{"compound": "gas-phase dissociative attachment (e + Zn(CF3)2 → CF3⁻ + Zn(CF3))", "method": "r2SCAN-D4//ωB97X-D3(BJ)", "remark": "not checked against measurements", "thermodynamic energy threshold E_thr at 0 K [eV]": 1.30}
{"compound": "gas-phase dissociative electron attachment e⁻ + WF5(OSiMe3) → WF5⁻ + OSiMe3", "method": "r2SCAN-D4//ωB97X-D3(BJ)", "remark": "not checked against measurements", "thermodynamic energy threshold E_thr at 0 K [eV]": 2.75}
{"compound": "gas-phase dissociative ionization e⁻ + CuH(vtms) → Cu(vtms) + H⁺ + 2 e⁻", "system": "vtms: vinyltrimethylsilane", "method": "ωB97M-V//ωB97X-D3(BJ)", "remark": "not checked against measurements", "thermodynamic energy threshold E_thr at 0 K [eV]": 17.02}
{"compound": "gas-phase dissociative ionization e⁻ + Ta(allyl)Cl4 → Ta(allyl)Cl3⁺ + Cl + 2 e⁻", "method": "PBE0-D3(BJ)//ωB97X-D3(BJ)", "remark": "not checked against measurements", "thermodynamic energy threshold E_thr at 0 K [eV]": 10.27}
{"compound": "gas-phase dissociative ionization e⁻ + Zn(Me-amd)2 → Zn(Me-amd)⁺ + Me-amd + 2 e⁻", "system": "Me-amd: N,N'-dimethylacetamidinato", "method": "PBE0-D3(BJ)//ωB97X-D3(BJ)", "remark": "not checked against measurements", "thermodynamic energy threshold E_thr at 0 K [eV]": 10.12}
{"compound": "gas-phase ion-pair formation e⁻ + nBu → nPr⁺ (rearranged) + CH2⁻ + e⁻", "system": "parent molecule: butyl radical", "method": "CCSD(T)//ωB97X-D3(BJ)", "remark": "not checked against measurements", "thermodynamic energy threshold E_thr at 0 K [eV]": 10.81}
{"compound": "gas-phase EI fragmentation Mo(CO) + e⁻ → [CO]⁺ + Mo + 2e⁻", "method": "B2GP-PLYP-D3(BJ)//ωB97X-D3(BJ)", "remark": "not checked against measurements", "thermodynamic energy threshold E_thr at 0 K [eV]": 14.46}
{"compound": "gas-phase dissociative ionization e⁻ + B(OEt)3 → B(OEt)2 + OEt⁺ (rearranged) + 2 e⁻", "method": "PBE0-D3(BJ)//ωB97X-D3(BJ)", "remark": "not checked against measurements", "thermodynamic energy threshold E_thr at 0 K [eV]": 11.90}
{"compound": "gas-phase dissociative electron attachment e⁻ + TiCpMe3 → TiCpMe2⁻ + CH3", "method": "ωB97M-V//ωB97X-D3(BJ)", "remark": "not checked against measurements", "thermodynamic energy threshold E_thr at 0 K [eV]": 1.65}
{"compound": "gas-phase dissociative ionization e⁻ + SiH2(OEt) → SiH(OEt)⁺ + H + 2 e⁻", "method": "B2GP-PLYP-D3(BJ)//ωB97X-D3(BJ)", "remark": "not checked against measurements", "thermodynamic energy threshold E_thr at 0 K [eV]": 10.47}
{"compound": "the gas-phase dissociative ionization e⁻ + SCl → S⁺ + Cl + 2 e⁻", "method": "PBE0-D3(BJ)//ωB97X-D3(BJ)", "remark": "not checked against measurements", "thermodynamic energy threshold E_thr at 0 K [eV]": 13.44}
{"compound": "the gas-phase dissociative electron attachment e⁻ + Si(NMe2)4 → Si(NMe2)3 + NMe2⁻", "method": "B2GP-PLYP-D3(BJ)//ωB97X-D3(BJ)", "remark": "not checked against measurements", "thermodynamic energy threshold E_thr at 0 K [eV]": 3.74}